First-principles data

the transition state of the gas-phase reaction Si(CH3)3(N(CH3)2) + Si(OH)2(OSiH3)2 → Si(CH3)3(OSi(OH)(OSiH3)2) + HN(CH3)2, singlet path; second reactant: a molecular model of a geminal silanol; surface modeled: silica by ωB97X-D3(BJ) => imaginary frequency magnitude 103 cm⁻¹, Hirshfeld group charge Q of the atoms originating from the first reactant 0.38 e
transition state of the gas-phase protolysis Ir(acac)(cod) + HCl → Ir(cod)Cl + Hacac, singlet path; Hacac: acetylacetone (enol), acac: acetylacetonate, cod: 1,5-cyclooctadiene by ωB97X-D3(BJ) => imaginary frequency magnitude 695 cm⁻¹, Hirshfeld group charge Q of the atoms originating from the first reactant 0.14 e
transition structure for formation of MoHBr3 and SiH3SiH2Br via gas-phase ligand exchange of MoBr4 with Si2H6, triplet PES by ωB97X-D3(BJ) => imaginary frequency magnitude 186 cm⁻¹, r_Mo–Si (extra reactant–reactant bond) 2.82 Å, order of the additional molybdenum-silicon bond between the two reacting species from Mayer analysis 0.38, Hirshfeld group charge Q of the atoms originating from the first reactant 0.02 e, net spin population on the first reactant fragment 1.95
MoOCl4 + CH3OH → MoO(CH3O)Cl3 + HCl TS (protolysis, gas phase), on the singlet surface by ωB97X-D3(BJ) => imaginary frequency magnitude 894 cm⁻¹, Hirshfeld group charge Q of the atoms originating from the first reactant -0.07 e